At the OFR2 level, monoclinic InAl2PSb2 in Cm shows a m_h* (harmonic average over directions) of 0.375 m₀.
According to DFT-PBEsol, trigonal CsKZn2P2 in P-3m1 has a m_h* (harmonic average over directions) of 0.189 m₀, a G_H of 27.50 GPa, a modulus of elasticity (Hill average) of 67.02 GPa, an elastic constant C11 of 111.1 GPa and an elastic constant C12 of 31.42 GPa.
At the DFT-PBEsol level, tetragonal Be2SSe in I-42d (-2% biaxial strain in the (100) plane) shows a m_h* (harmonic average over directions) of 0.411 m₀, a strain-induced change in total energy of 6.742 meV per atom and a half-trace of the in-plane stress tensor (compression negative) of -3.370 GPa.
According to r2SCAN+D4, monoclinic C2As4O4Se3 in C2/c (remark: doubtful) has a m_h* (harmonic average over directions) of 1.143 m₀.
At the DFT (LDA) level, baddeleyite-type ScOF (-1% biaxial strain in the (001) plane) (remark: doubtful) shows a m_h* (harmonic average over directions) of 1.930 m₀.
According to rVV10, monoclinic Sn2H2Cl4 in P2_1/c (at 1.5 GPa) has a m_h* (harmonic average over directions) of 1.366 m₀.
According to HSE06+D3, rhombohedral C4F6 in R-3m (remark: doubtful) has a m_h* (harmonic average over directions) of 8.805 m₀.
At the HLE16 level, C20H16 in P-1 (remark: doubtful) shows a m_h* (harmonic average over directions) of 4.793 m₀.
According to DFT-PBEsol, monoclinic Bi3SbV4O16 in P2 (+0.8% biaxial strain in the (100) plane) (remark: doubtful) has a m_h* (harmonic average over directions) of 1.280 m₀.
At the DFT-PBEsol level, monoclinic BiAlB2O6 in C2 (+2.25% shear strain between [100] and [010]) (remark: doubtful) shows a m_h* (harmonic average over directions) of 2.027 m₀.
At the DFT-PBEsol level, monoclinic Ba2Cd4Si3GeO14 in Pm (remark: doubtful) shows a m_h* (harmonic average over directions) of 3.353 m₀.
At the DFT (LDA) level, trigonal Pb3F4Br2 in P-3m1 shows a m_h* (harmonic average over directions) of 1.473 m₀, a G_H of 14.57 GPa, a modulus of elasticity (Hill average) of 39.61 GPa, an elastic constant C11 of 70.53 GPa and an elastic constant C12 of 41.95 GPa.
According to r2SCAN+rVV10, CS2 in Cmce (at 0.5 GPa) (remark: doubtful) has a m_h* (harmonic average over directions) of 1.022 m₀.
According to HSE06+D3, C3H7NO2 in P-1 (at 1 GPa) (remark: doubtful: two programs disagree under rVV10) has a m_h* (harmonic average over directions) of 5.229 m₀.
According to optPBE-vdW, trigonal Cs2La2SSe3 in P3m1 has a m_h* (harmonic average over directions) of 0.931 m₀, a G_H of 18.18 GPa, a modulus of elasticity (Hill average) of 46.18 GPa, an elastic constant C11 of 58.44 GPa and an elastic constant C12 of 22.87 GPa.
At the DFT-r2SCAN level, orthorhombic K3NbO2SeS in Cmm2 shows a m_h* (harmonic average over directions) of 2.077 m₀ and a relative energy vs. Cm ordering of 1.615 meV per atom.
At the DFT-r2SCAN level, tetragonal RbKH2I4 in I4 shows a m_h* (harmonic average over directions) of 0.984 m₀ and an energy relative to the I422 ordering with 100% unlike pairs of -1.594 meV per atom.
According to EV93, monoclinic La4SiGeBr4 in P2/m (+2.4% shear strain between [100] and [010]) (remark: doubtful) has a m_h* (harmonic average over directions) of 1.000 m₀.
According to DFT-HSE06, alpha-quartz SiO2 in P3221 (remark: doubtful) has a m_h* (harmonic average over directions) of 3.485 m₀.
At the DFT-PBEsol level, cubic KYHfTiO6 in F-43m (at 4 GPa) (remark: doubtful) shows a m_h* (harmonic average over directions) of 1.182 m₀.
At the TASK level, NaCl in R3m (remark: doubtful) shows a m_h* (harmonic average over directions) of 3.096 m₀.
According to DFT-PBEsol, rhombohedral Mg2Zn2S3Se in R3m has a m_h* (harmonic average over directions) of 0.576 m₀ and a median photon energy of the optical transitions of 6.152 eV.
According to DFT-r2SCAN, rhombohedral Pb5Cd2Se2Te5 in R3m has a m_h* (harmonic average over directions) of 0.379 m₀.
According to rVV10, triclinic C6H11NSe5 in P1 (at 8 GPa) has a m_h* (harmonic average over directions) of 1.137 m₀.